Calculated properties

| Crystal | Space group | System | measured | Theory | Calculated E$_{gap}$ [eV] |
|---|---|---|---|---|---|
| WSTe | - | sheet | - | HSE06 | 1.9 |
| In$_{2}$GaAsPSb | Pm, monoclinic | 1 + 1 superlattice | - | r2SCAN | 0.0 |
| K4Cl2IBr | P2/m | 3 + 3 superlattice | - | PBE0@PBE | 5.9 |
| MgSeO | R3m, rhombohedral | - | - | PBE | 0.0 |
| ordered Mg$_{0.5}$Zn$_{0.5}$Te | P3m1, trigonal | - | - | HSEsol | 2.1 |
| ordered Cd$_{0.25}$Hg$_{0.25}$Zn$_{0.5}$S$_{0.5}$Se$_{0.5}$ | P3m1, trigonal | 2 + 2 superlattice | - | r2SCAN | 1.0 |
| TiVSiGe | Pmmn | 1 + 1 superlattice | - | r2SCAN | 0.0 |
| ZrSSe | I2$_{1}$2$_{1}$2$_{1}$, orthorhombic | - | ZrSSe (P-3m1): band gap 1.46 eV (single crystal, n-type, approximate) | HSE06 | 2.6 |
| FeSeS | P2/m | 1 + 1 superlattice | - | HSE06 | 1.4 |
| CuAu-ordered GaSb$_{0.5}$As$_{0.5}$ | - | 1 + 1 superlattice | GaSb0.5As0.5 (alloy, F-43m): band gap 0.81 eV | WC | 0.0 |
| MoSeTe | - | two-dimensional crystal | - | PBEsol | 1.3 |
| SnS$_{2}$ | - | two-dimensional crystal | - | LDA | 1.5 |